Formula & Symmetry & System & Method & Result \\
\hline
InGa₂B₂Bi₅ & No. 160 & - & HSE06 hybrid DFT & density of states N(E) averaged over approximately EF ± 0.2 eV 0.133 states/eV per atom \\
YAu₂Mg₂ & No. 139 & constrained to the YAu₂Al₂ lattice & r2SCAN meta-GGA & density of states N(E) averaged over approximately EF ± 0.2 eV 0.506 states/eV per atom; Drude ħω_p (rms average over x, y and z) 6.335 eV; Drude ħω_p (ab-plane component) 6.537 eV; free-carrier plasma energy in the c direction 5.910 eV; mean ρ0 × λ over crystal directions 9.596 10⁻¹⁶ Ω m²; product of resistivity and electron mean free path in the ab plane 8.695 10⁻¹⁶ Ω m² \\